Simulation summary

Calculations on the (010) surface of ZrO2 in C2/m (11.8 Å film) with HISS+SOC yield a calculated band-gap energy of 6.24 eV. As measured, bulk ZrO2 (phase not stated) has a band gap of 5.8 eV.

With DFT (r2SCAN), we obtain for tetragonal Hf8FeCoZn2 in No. 139 (remark: doubtful: the cells may be in different spin or electronic states, so their differences needn't come from the stated change) an energy relative to the composition-weighted average of Hf4FeZn and Hf4CoZn in their P4/mmm forms of -8.983 meV/atom.

Calculations on a neutral Te vacancy (next to 1 V and 2 Zr) in a sheet of ZrVTe4 (36-atom cell) with r2SCAN+rVV10 (remark: doubtful) yield a work function Φ of 5.29 eV.

Calculations on an ultrathin sheet of orthorhombic gold difluoride (AuF2) in No. 64 (1-layer slab) with r2SCAN+D3(BJ) yield an electronic density of states near the Fermi level (within about 0.2 eV) of 0.605 states/eV per atom.

Calculations on tetragonal BaAu2Si in No. 141 with DFT-PBEsol yield a formation energy per atom of -0.49 eV atom⁻¹.

Calculations on hexagonal LaRh6Sn4 in No. 187 with DFT (r2SCAN) yield an a of 7.578 angstrom and a unit cell dimension c of 4.080 angstrom.

With r2SCAN+D3(BJ)-ATM, we obtain for a neutral As vacancy in Al5P3As2 in C2 (30-atom cell, from the pure elements) (remark: doubtful: it includes the strain energy of another functional's geometry) a formation enthalpy of 4.73 eV.

With MACE-MPA-0 (machine-learned potential), we obtain for orthorhombic NiPd5InSn in No. 38 a formation energy per atom of -0.39 eV atom⁻¹.

Calculations on an ultrathin sheet of trigonal ordered HfS1.5Se0.5 in No. 164 (1-layer slab) with vdW-DF3-opt2 yield a conduction band minimum below the vacuum level of 5.39 eV.

Calculations on a (100) slab of tetragonal BaPtIn3 in No. 129 (film 7.2 angstroms in thickness) with HSE12s (remark: doubtful: it includes the strain energy of another functional's geometry) yield a surface formation energy of 0.72 J/m2.

With DFT (r2SCAN), we obtain for substitutional germanium on the silicon site (next to 1 Ni, 1 Si and 7 Zr) in monoclinic Zr3NiSi3 in No. 12 (dopant: Ge, 16.7%) an a of 9.886 angstrom, a b lattice parameter of 3.860 angstrom, a unit cell dimension c of 13.00 angstrom, an avg. dopant–NN distance (9 neighbors) of 2.733 angstrom and a volume change per atom of 0.859 %.

Calculations on substitutional boron on the carbon site (next to 3 Hf and 3 Ta) in rhombohedral V2HfTa2C5 in No. 160 (1 of 20 replaced) with DFT (LDA) (remark: doubtful: it includes the strain energy of another functional's geometry) yield a ΔE_sub of 0.76 eV.

With DFT (LDA), we obtain for Cd substituting for Zn in Hg3ZnS4 in P-43m (1 in 4) a ΔE_sub of 0.50 eV.

With DFT-PBEsol, we obtain for a (110) slab of tetragonal Ti4Ag3 in No. 139 (film 6.1 angstroms in thickness) a calculated band-gap energy of 0.00 eV.

With DFT-PBEsol, we obtain for the (001) surface of Ba2Pb in Pnma (10.6 Å film) a work function Φ of 2.25 eV.

With DFT (r2SCAN), we obtain for neutral antisite chromium on the copper sublattice in cubic copper chromite (CuCr2O4) in No. 227 (periodic cell with 28 atoms) an electronic density of states near the Fermi level (within about 0.4 eV) of 0.417 states/eV per atom, a near-EF spin polarization of 98.84 %, a net μ_spin per cell of 25 μ_B and a maximum local spin moment of 2.530 μ_B.